DFT results

| crystal | space group | system | theory | remark | maximum host-atom displacement Δr$_{max}$ [Å] |
|---|---|---|---|---|---|
| trigonal RbNaPtF$_6$ | P312, #149 | $\mathrm{H_{i}}^{×}$, 27 atoms per supercell | DFT (r2SCAN) | - | 1.181 |
| triclinic MgC$_5$P$_2$H$_{16}$O$_9$Cl$_2$ | P-1, #2 | $\mathrm{V_{C}}^{×}$ (site 3 of 5), 70 atoms per supercell | r²SCAN+D3(BJ) | - | 1.738 |
| hexagonal PdAg$_{15}$ | P-6m2, #187 | $\mathrm{Ag_{i}}^{×}$, 32 atoms per supercell | DFT (r2SCAN) | - | 0.574 |
| monoclinic BiP | P2/m, #10 | $\mathrm{V_{Bi}}^{×}$, 32 atoms per supercell | DFT (r2SCAN) | - | 0.315 |
| FeIrGa | P-62m | neutral O interstitial, 27-atom cell | DFT (r2SCAN) | - | 0.437 |
| Sn3Pt2S10 | P-3m1 | neutral Sn interstitial, 45-atom cell | r²SCAN+D3(BJ) | doubtful: the cells may differ in a second way, such as a distortion that only some of them made, so their differences needn't come from the stated change | 1.745 |
| monoclinic ordered Mg$_{0.5}$Zn$_{0.5}$O | P2/m, #10 | $\mathrm{F_{i}}^{×}$, 32 atoms per supercell | DFT (r2SCAN) | - | 0.468 |
| hexagonal PdAu$_3$Cu$_2$In$_3$ | P-62m, #189 | $\mathrm{N_{i}}^{×}$, 27 atoms per supercell | DFT (r2SCAN) | - | 0.467 |
| tetragonal La$_2$Pt$_3$Zn$_4$In | P-4m2, #115 | $\mathrm{La_{i}}^{×}$, 30 atoms per supercell | DFT (r2SCAN) | - | 1.400 |
| orthorhombic Mg$_2$Ag$_3$In | Cmmm, #65 | $\mathrm{H_{i}}^{×}$, 36 atoms per supercell | DFT (r2SCAN) | - | 0.277 |
| tetragonal Ca$_2$HfPt$_4$Ga$_3$ | P-4m2, #115 | $\mathrm{Hf_{i}}^{×}$, 30 atoms per supercell | DFT (r2SCAN) | - | 1.668 |
| monoclinic LaSe$_2$ | C2/m, #12 | $\mathrm{F_{i}}^{×}$, 24 atoms per supercell | DFT (r2SCAN) | - | 0.489 |